Simulation summary

formula  case  functional  remark  result
fcc Ir Σ13(320)[001] STGB  -  DFT-PBEsol  not checked against measurements  interfacial work of separation 4.92 J/m2
Σ3 asymmetric tilt GB in fcc Al, (771) plane of one grain facing (113) of the other, tilt axis [1-10]  -  DFT-PBEsol  not checked against measurements  interfacial work of separation 2.01 J/m2
(43-73) twin interface in Ru (hcp)  -  RPBE  not checked against measurements; a lower structure may exist; may depend on the cell's size  interfacial work of separation 4.32 J/m2
junction of two bcc Mo(110) electrodes separated by H at 3.6 atoms per nm²  layers listed bottom to top, close-packed directions aligned  RPBE  the same calculation in r2SCAN missed its lab check; an idealized interface  W_sep at the weakest cut 4.56 J/m2
Σ3 asymmetric tilt GB in fcc Cu, (77-5) plane of one grain facing (-1 -1 11) of the other, tilt axis [1-10]  -  DFT (r2SCAN)  not checked against measurements; may depend on the cell's size  interfacial work of separation 2.84 J/m2
the Σ7 (21-30)[0001] symmetric tilt grain boundary in hcp Os  -  DFT (r2SCAN)  not checked against measurements  interfacial work of separation 6.14 J/m2
the Σ41 (910)[001] symmetric tilt grain boundary in bcc W  -  DFT (r2SCAN)  not checked against measurements; may depend on the cell's size  interfacial work of separation 6.60 J/m2
Σ29 (520)[001] symmetric tilt grain boundary in fluorite CoSi2  -  DFT-PBEsol  not checked against measurements; may include another fault beside the boundary; a lower structure may exist  interfacial work of separation 3.40 J/m2